DFT results

At the HSE06 level, Si_As in arsenic triselenide (As2Se3) (C2/m) (at the 4i position with 6 Se nearest neighbours at 2.68 Å on average) (remark: this method missed its lab check) shows a most positive stable charge state of 1 e and a q_min (lowest stable charge state) of 0.00 e.

At the scalar-relativistic Hartree-Fock level, a neutral N atom interacting with a neutral Lu atom in vacuum (lowest-lying state found, measured from the free-atom dissociation limit) (remark: not checked against measurements) shows an interaction energy at a separation of 1.1 Å of 25.73 eV, an interaction energy at a separation of 1.2 Å of 15.19 eV, an interaction energy at a separation of 1.3 Å of 8.911 eV, an interaction energy at a separation of 1.4 Å of 4.914 eV, an interaction energy at a separation of 1.5 Å of 2.236 eV and an interaction energy at a separation of 1.6 Å of 0.520 eV.

At the RPBE-D3//r2SCAN+rVV10 level, AlMe3 adsorbed on bare anatase TiO2(001) (coverage 0.78 per nm², reacted: split into AlCH3 (on O) and 2 × CH3 (on Ti), 2 Al-C bonds opened) (remark: not checked against measurements; the real surface's reconstruction is left out; counts from the monomer, though the vapour can be largely dimers; other products may be lower) shows a reactive adsorption energy relative to the gas-phase molecule (negative = exothermic) of -3.62 eV.

At the r²SCAN level, Ta4AlC3 (P63/mmc) (r2SCAN structure) shows a ballistic conductance per unit area across the (0001) plane of 0.364 ×10¹⁵ S/m², a ballistic conductance per unit area across the (10-10) plane of 0.452 ×10¹⁵ S/m², a ballistic conductance per unit area across the (11-20) plane of 0.459 ×10¹⁵ S/m² and a ballistic conductance per unit area across the (10-11) plane of 0.452 ×10¹⁵ S/m².

At the r2SCAN-D4//ωB97X-D3(BJ) level, the gas-phase dissociation GaEtCl2 → GaCl2 + C2H5 (remark: not checked against measurements) shows a bond dissociation energy (BDE) at 0 K of 2.77 eV.

At the rev-vdW-DF2//r2SCAN+rVV10 level, gaseous Ga(C2H5)3 (remark: only r2SCAN+rVV10 has a lab check's verdict) shows a dimerization energy per dimer, negative if bound of -0.26 eV.

According to CCSD(T)//ωB97X-D3(BJ), the gas-phase electron-impact dissociative ionization OCH3 + e⁻ → H⁺ + HCHO + 2e⁻ (parent molecule: methoxy radical) (remark: not checked against measurements) has a 0 K thermochemical limit for the reaction of 14.45 eV.

According to DD-r2SCAN, N on O's site in beta-Ga2O3 (C2/m) (in its lowest form at each charge) (remark: the supercell may bias an open shell's anisotropy; not checked against measurements) has a lowest principal elastic dipole moment at charge 0 (positive sign: defect expands the lattice) of 0.5 eV, an intermediate eigenvalue of the elastic dipole tensor in charge state 0 (positive for lattice expansion) of 3.3 eV and a highest principal component of the elastic dipole tensor, P_max (charge state 0, positive for expansion of the host) of 4.1 eV.